cyclo[C(CHCH3)CHCHCHCH]* → cyclo[C(CHCH2)CHCHCHCH]* + H* on Ir(211) by r2SCAN+rVV10//rev-vdW-DF2 (remark: not checked against measurements) -> energy of reaction with all species adsorbed separately -0.68 eV
a-SiO2 (4.1 OH/nm²), reaction O-H* + SiH(NMe2)3 → O-Si(NMe2)3* + H2 (SiH(NMe2)3 = tris(dimethylamino)silane), surface cell area 1.45 nm² by HSE06-D3(BJ)//r2SCAN+rVV10 (remark: not checked against measurements; one patch of a glass that a learned potential made; the slab has a lower form) -> reaction energy with the products still adsorbed, referenced to the separated reactants -1.87 eV, ΔE, separated reactants → separated products -1.77 eV, annealed-surface reaction energy, separated reactants to separated products -1.87 eV, energy of desorption of the volatile product 0.11 eV
the reaction CH3CHCHC* → CH2CHCHC* + H* on Si-terminated ZrSi2(021) (axes c < a < b) by r2SCAN+rVV10//rev-vdW-DF2 (remark: not checked against measurements) -> energy of reaction with all species adsorbed separately -0.33 eV
the reaction Ta(NH2)I* → TaI* + NH2* on N-terminated ε-TaN(10-11) by r2SCAN+rVV10//rev-vdW-DF2 (remark: this method puts whole depositions too far uphill) -> energy of reaction with all species adsorbed separately -0.05 eV
the reaction cyclo[CH(CH2CH3)CH2CH2CH2CH2]* → cyclo[C(CH2CH3)CH2CH2CH2CH2]* + H* on Si-terminated NiSi2(111) by optB88-vdW//rev-vdW-DF2 (remark: not checked against measurements) -> energy of reaction with all species adsorbed separately -0.22 eV
bare Mo(110), reaction HfCp(NMe2)3 → Hf(C5H5)(NMe2)2* + NMe2* (HfCp(NMe2)3 = (cyclopentadienyl)tris(dimethylamido)hafnium), 1.12 nm² cell by RPBE//r2SCAN+rVV10 (remark: not checked against measurements) -> reaction energy with the products still adsorbed and the surface annealed, referenced to the separated reactants 0.11 eV
native oxide of tungsten, modeled as amorphous WO3 with 4.1 OH per nm², reaction OH* + AcOH → OAc* + H2O (AcOH = acetic acid), surface cell area 1.46 nm² by r2SCAN+rVV10 (remark: not checked against measurements; one patch of a glass that a learned potential made) -> ΔE, separated reactants → separated products -0.18 eV
the reaction SiH3SiH2SiH2* → SiH3SiH2* + SiH2* on Si-terminated CoSi2(111) by optB88-vdW//rev-vdW-DF2 (remark: not checked against measurements; a pose with a barely broken bond is lower; a bond is so stretched that an adsorbate may be little more than its pieces) -> energy of reaction with all species adsorbed separately -0.76 eV
the reaction Ti(N(CH3)2)2(Cp)* → Ti(N(CH3)2)(Cp)* + N(CH3)2* on N/Ti-terminated TiN(100) by rev-vdW-DF2 (remark: this method puts whole depositions too far uphill) -> energy of reaction with all species adsorbed separately 0.55 eV
reaction Al(CH3CH(CH2)CH3)2* + Co(tmeda)Cl2* → Al(CH3CH(CH2)CH3)2Cl* + Co(tmeda)Cl* on Al/Co-terminated CoAl(110), tmeda: tetramethylethylenediamine by r2SCAN+rVV10//rev-vdW-DF2 (remark: this method puts whole depositions too far uphill; the energy of spin polarization is rev-vdW-DF2's; the slab's lower magnetic state isn't used) -> energy of reaction with all species adsorbed separately -0.70 eV
surface reaction CH2CCHCH(ads) + O(ads) → CHCHCCH(ads) + OH(ads) on Ru(10-15) by optB88-vdW//rev-vdW-DF2 (remark: not checked against measurements) -> energy of reaction with all species adsorbed separately 0.18 eV
W(110) (clean surface), reaction HfCp(NMe2)3 → C11H22HfN3* + H* (by C-H scission; HfCp(NMe2)3 = (cyclopentadienyl)tris(dimethylamido)hafnium) at a full inhibitor layer of isopropanol (bound by iPrOH → C3H7O* + ½ H2; 4.0 per nm²), less one molecule per cell,, surface cell area 1.48 nm² by r2SCAN+rVV10 (remark: not checked against measurements; a structure isn't fully relaxed) -> reaction energy with the products still adsorbed, referenced to the separated reactants -0.38 eV
the reaction Al(N(CH3)2)2(Cp)* → Al(N(CH3)2)(Cp)* + N(CH3)2* on Al-terminated Al3Ti(110) by optB88-vdW//rev-vdW-DF2 (remark: this method puts whole depositions too far uphill) -> energy of reaction with all species adsorbed separately -0.39 eV
HfSiO4 in the amorphous state, reaction Si-O + H2 → Si-H + H-O of one molecule with one Si-O bond, typical-bond average, N = 3 by r2SCAN on r2SCAN+rVV10 geometries (remark: the same calculation in r2SCAN+rVV10 missed its lab check on reaction energies; a learned potential made the glass; the search is unsure in glasses with a metal; at some sites the attacked bond doesn't fully break) -> net reaction energy E_rxn (reference: molecule in vacuum and empty glass matrix, negative values favorable) 1.62 eV
SiCl4* → SiCl3* + Cl* on the Si-terminated NbSi2(10-12) surface by rev-vdW-DF2 (remark: not checked against measurements) -> energy of reaction with all species adsorbed separately -1.19 eV
the reaction cyclo[CCCHCHCH]* → CHCHCHCC* on Al-terminated RuAl(100) precovered with 5.6 Cl per nm², 1.07 nm² cell by rev-vdW-DF2 (remark: not checked against measurements; the layer rearranges into a higher form than its reference, and a lower one may exist; the surface itself rearranges; the search may have missed a lower arrangement of the layer) -> energy of reaction with all species adsorbed separately 0.83 eV
reaction Mo((CH3)3CNH2)N* → MoN* + (CH3)3CNH2* on Mo/N-terminated β-Mo2N(001) by rev-vdW-DF2 (remark: this method puts whole depositions too far uphill) -> energy of reaction with all species adsorbed separately 0.28 eV
NH2/NH-terminated amorphous Si3N4 (4.3 NH2/nm², 4.3 NH/nm²), reaction [C2H3O2]* + Hf(MeCp)2Me2 → Me* + [C2H3O2]Hf(MeCp)2Me (Hf(MeCp)2Me2 = dimethylbis(methylcyclopentadienyl)hafnium) at a full inhibitor layer of acetic acid (bound by AcOH + NH2* → C2H3O2* + NH3; 4.3 per nm²), less one molecule per cell,, surface cell area 1.16 nm² by r2SCAN+rVV10 (remark: not checked against measurements; its edge-sharing tetrahedra may be unusually reactive; one patch of a glass that a learned potential made; the slab has a lower form) -> reaction energy with the products still adsorbed, referenced to the separated reactants -1.61 eV, ΔE, separated reactants → separated products -0.80 eV
Si36N22C28H54 model of a-SiCN:H at 39 at% H, reaction Si-H + HF → Si-F + H2 of one molecule with one Si-H bond, for one reaction site picked to give a low-energy transition state, where H bonded to 1 Si is displaced from Si bonded to 1 H, 2 N and 1 C, breaking a 1.49 Å bond by rev-vdW-DF2 on r2SCAN+rVV10 geometries (remark: the same calculation in r2SCAN+rVV10 missed its lab check on reaction energies; the glass is a bond-switching model) -> net reaction energy (zero at infinitely separated molecule and glass, byproduct evolved as free gas, exothermic negative) -1.51 eV
cleavage of hydrogen from surface-bound Mo(OH)Cl4, with MoOCl4 and H both staying adsorbed, on tetragonal MoSi2(112) terminated by silicon by RPBE//rev-vdW-DF2 (remark: this method puts whole depositions too far uphill; the surface itself rearranges) -> energy of reaction with all species adsorbed separately -0.22 eV
amorphous Ta2O5 with 4.7 OH per nm², reaction Mo(C6H6)2 → Mo(C6H6)* + C6H6, 1.27 nm² cell by rev-vdW-DF2//r2SCAN+rVV10 (remark: not checked against measurements; a structure isn't fully relaxed; one patch of a glass that a learned potential made; the slab has a lower form) -> ΔE, separated reactants → separated products 1.75 eV, annealed-surface reaction energy, separated reactants to separated products 1.19 eV
the reaction N2* → 2 N* on Si-terminated HfSi(210) (axes b < c < a) by rev-vdW-DF2 (remark: not checked against measurements) -> energy of reaction with all species adsorbed separately -1.96 eV
a-HfO2 (6.7 OH/nm²), reaction O-H* + HfCl4 → O-HfCl3* + HCl at a full inhibitor layer of aniline (bound by aniline + OH* → C6H6N* + H2O; 4.2 per nm²), less one molecule per cell,, surface cell area 1.19 nm² by rev-vdW-DF2//r2SCAN+rVV10 (remark: not checked against measurements; one patch of a glass that a learned potential made) -> ΔE, separated reactants → separated products -0.39 eV
fluorinated α-Al2O3(0001), with 15.3 F per nm², ligand transfer F* + BCl3 → Cl* + BFCl2, which hands Cl to a top Al atom (originally bonded to 3 O and 3 F; already with 2 Cl in place of as many F), 1.37 nm² cell by HSE06-D3(BJ)//r2SCAN+rVV10 (remark: not checked against measurements; a surface atom is also pulled from its site) -> ΔE from separated reactants to adsorbed products, prior to desorption 1.17 eV
dissociation of adsorbed H2O into adsorbed OH and H on Cu(111) by RPBE//rev-vdW-DF2 (remark: not checked against measurements) -> energy of reaction with all species adsorbed separately 0.31 eV
otherwise clean Si(001)-2×1, reaction F* + H* → HF(g) (recombinative desorption) at the two atoms of one dimer (Si-F and Ge-H), cell area 2.36 nm² by r2SCAN+rVV10 (remark: not checked against measurements) -> ΔE_rxn (to separated products) 2.66 eV, reaction energy (to the adsorbed products, before desorption) 2.33 eV, ΔE_des (gaseous product) 0.33 eV
Rh(111) with 1.0 F/nm² on the terrace, etch step *Rh + *F → RhF(g) (the Rh is an adatom, and takes F from the terrace), 0.99 nm² supercell by RPBE//r2SCAN+rVV10 (remark: not checked against measurements; its electronic state is in doubt; r2SCAN+rVV10's magnetism here may be an artefact; the open-shell product is less sure) -> E_rxn to the isolated products 2.67 eV, E_des(product) 2.84 eV, desorption energy of the gas-phase product from its most stable adsorbed configuration found 3.48 eV
reaction Al(N(CH3)2)(dmap)* → Al(dmap)* + N(CH3)2* on Al-terminated θ-CuAl2(001), dmap: 1-dimethylamino-2-propoxide by optB88-vdW//rev-vdW-DF2 (remark: this method puts whole depositions too far uphill) -> energy of reaction with all species adsorbed separately 0.32 eV
conversion of RuCl2(CO)3* + SiI3* to RuCl(CO)3* + SiClI3* on the Ru/Si-terminated (110) slab of RuSi in its CsCl-type phase by RPBE//rev-vdW-DF2 (remark: this method puts whole depositions too far uphill) -> energy of reaction with all species adsorbed separately 0.72 eV
SiHF* → SiF* + H* on Ni/Si-terminated NiSi(111) by RPBE//rev-vdW-DF2 (remark: not checked against measurements) -> energy of reaction with all species adsorbed separately -0.73 eV
elementary step Al(C2H5)3Cl* + Rh(CO)2* → Al(C2H5)2Cl* + Rh(C2H5)(CO)2* on Al/Rh-terminated RhAl(110) by RPBE//rev-vdW-DF2 (remark: this method puts whole depositions too far uphill) -> energy of reaction with all species adsorbed separately -0.39 eV
elementary step *Al(C2H5) + *H → *Al + *C2H6 on the Al-terminated (110) surface of Al3Ta by RPBE//rev-vdW-DF2 (remark: this method puts whole depositions too far uphill) -> energy of reaction with all species adsorbed separately -0.81 eV